{"compound": "rhombohedral AuScS2", "space_group": "R-3m", "method": "r2SCANh", "calculated band gap Eg [eV]": 2.06}
{"compound": "rhombohedral MgFeSi(PO4)3", "space_group": "R3c", "method": "r2SCAN+U", "calculated band gap Eg [eV]": 3.36}
{"compound": "rhombohedral Ag7HgZrTa7O24", "space_group": "R3", "method": "DD-r2SCANH with spin-orbit coupling", "calculated band gap Eg [eV]": 3.61}
{"compound": "orthorhombic SiF2", "space_group": "Cmcm", "method": "HSE06", "calculated band gap Eg [eV]": 3.05}
{"compound": "Rb4Hf2(O2)F10", "space_group": "Pnnm", "method": "HSE06", "calculated band gap Eg [eV]": 6.26}
{"compound": "cubic ScPt2Sn", "space_group": "Fm-3m", "method": "r²SCAN", "calculated band gap Eg [eV]": 0.00}
{"compound": "orthorhombic Ba3Be4Si4B4O21", "space_group": "Pmn21", "method": "r²SCAN", "calculated band gap Eg [eV]": 6.58}
{"compound": "tetragonal Ge2VO6", "space_group": "P42/mnm", "method": "r2SCAN+U", "calculated band gap Eg [eV]": 1.73}
{"compound": "rhombohedral HfGe4S6", "space_group": "R3c", "method": "DD-RSH-CAM with spin-orbit coupling", "calculated band gap Eg [eV]": 1.64}
{"compound": "triclinic Zn4GeAs4", "space_group": "P1", "method": "HSE06", "calculated band gap Eg [eV]": 0.32}
{"compound": "orthorhombic RuOsIr4Zn2Ga4Ge4", "space_group": "Pnn2", "method": "HSE06", "calculated band gap Eg [eV]": 0.33}
{"compound": "rhombohedral Na2InIrS4", "space_group": "R-3m", "system": "start: r²SCAN", "method": "GW (G₀W₀@r2SCAN)", "calculated band gap Eg [eV]": 2.30}
{"compound": "cubic Cs4Ge3Si", "space_group": "P-43n", "method": "r²SCAN", "calculated band gap Eg [eV]": 1.75}
{"compound": "GdYCu2O4", "space_group": "R-3m", "method": "HSE06", "calculated band gap Eg [eV]": 3.90}
{"compound": "monoclinic HfNbWO6(AsO4)", "space_group": "P2", "method": "r2SCAN+rVV10", "calculated band gap Eg [eV]": 2.06}
{"compound": "tetragonal HgCdSe2", "space_group": "P-4m2", "method": "HSE06", "calculated band gap Eg [eV]": 0.64}
{"compound": "HfP2S6", "space_group": "R3", "method": "DD-r2SCANH with spin-orbit coupling", "calculated band gap Eg [eV]": 3.27}
{"compound": "orthorhombic NiO2", "space_group": "Pbcn", "method": "r²SCAN", "calculated band gap Eg [eV]": 0.00}
{"compound": "LuZn3Hf3F21", "space_group": "C2/c", "method": "PBE0", "calculated band gap Eg [eV]": 9.08}
{"compound": "NaCaTi3NbV2Co6Sb8", "space_group": "Pm", "method": "r²SCAN", "calculated band gap Eg [eV]": 0.00}
{"compound": "tetragonal Ga2Ge3Se", "space_group": "I-4m2", "method": "r2SCAN+rVV10", "calculated band gap Eg [eV]": 0.00}
{"compound": "hexagonal SrBe4TcO7", "space_group": "P63mc", "method": "r2SCANh", "calculated band gap Eg [eV]": 3.23}
{"compound": "monoclinic BeB4S7", "space_group": "C2", "method": "DD-RSH-CAM", "calculated band gap Eg [eV]": 3.42}
{"compound": "K3SmI6", "space_group": "P21/c", "method": "HSE06", "remark": "4f levels left out", "calculated band gap Eg [eV]": 4.37}
{"compound": "monoclinic Cs4Al2O4(O2)", "space_group": "C2/m", "method": "r2SCAN0", "calculated band gap Eg [eV]": 4.25}
{"compound": "Rb2TiAl2P4", "space_group": "P42/mcm", "method": "TASK", "calculated band gap Eg [eV]": 1.58}
{"compound": "Ta2O3Cl3", "space_group": "Cmmm", "method": "HSE06", "calculated band gap Eg [eV]": 0.77}
{"compound": "cubic PtGeSe", "space_group": "P213", "method": "HSE06 with spin-orbit coupling", "calculated band gap Eg [eV]": 1.14}
{"compound": "triclinic Ti5O9(SO4)", "space_group": "P-1", "method": "HSE06", "calculated band gap Eg [eV]": 4.29}
{"compound": "orthorhombic Cs4CuCdSnAs", "space_group": "Pmma", "method": "HSE06", "calculated band gap Eg [eV]": 0.90}
{"compound": "Mg5Al16O3", "space_group": "I4/mmm", "method": "r²SCAN", "calculated band gap Eg [eV]": 0.00}
{"compound": "orthorhombic Ca6FeN5", "space_group": "Pnma", "method": "HSE06", "calculated band gap Eg [eV]": 1.45}